Hf3NbO8 in I-42m, -1.5% uniaxial strain along [001], other dimensions held; MACE-MPA-0 (machine-learned potential); E_strain 2.686 meV per atom; σ_uniaxial (tensile > 0) -5.273 GPa
orthorhombic lithium gallium diselenide in Ama2; revPBE; electron band mass 0.16 m_0
Ti2VCN2 in P-3m1; PET-OMat-S (machine-learned potential) (remark: without LO-TO splitting); ω_max(Γ) 662 1/cm
Mg2CdIn2SiO8 in Cm, +1.6% biaxial strain in the (001) plane; PET-OMAD-S (machine-learned potential); E_strain 4.003 meV per atom; average of the two in-plane principal stresses (tension taken as positive) 3.358 GPa
β-copper tetraiodomercurate in I-42m, biaxial ε∥ = +1.2%, (100) plane; PBEsol; electron band mass 0.16 m_0
orthorhombic indium gallium aluminum phosphide In2Ga4AlP7 in Imm2; r²SCAN; harmonic mean of the directional hole effective masses 0.282 m_0
rhombohedral scandium indium oxide ScInO3 in R3c; r²SCAN+D3(BJ)-ATM; elastic stiffness coefficient c33 245.8 GPa; elastic stiffness coefficient c44 77.82 GPa; Poisson's ratio (Voigt–Reuss–Hill average) 0.318; polycrystalline longitudinal elastic wave velocity vl 7.114 km s⁻¹; shear sound speed (polycrystalline) 3.675 km s⁻¹; elastic-constant Debye temperature TD 532.8 K
HgCdSe2 in P3m1; PBE; formation energy -0.48 eV atom⁻¹
cubic intermetallic Lu2IrNi in Fm-3m; PET-OMat-S (machine-learned potential); volume 18.4 Å3/atom
cubic GeSi7 in P-43m, biaxial ε∥ = -2.25%, (001) plane; PET-OMat-S (machine-learned potential); E_strain 10.68 meV per atom; average of the two in-plane principal stresses (tension taken as positive) -3.776 GPa
LiI in P63mc, -0.75% biaxial strain in the (0001) plane; GLLB-SC; harmonic mean of the directional hole effective masses 0.984 m_0
tetragonal strontium tin oxide; PBE; D_calc 6.163 g/cm3; mean distance to the closest neighbouring atom 2.186 angstrom; a 5.734 angstrom; unit-cell parameter c 8.336 angstrom; mean distance d_avg of the 6 nearest atoms from the Sn site 2.081 angstrom [measured: SrSnO3 (perovskite, Pnma): density = 6.434 g/cm³ (from unit-cell volume)]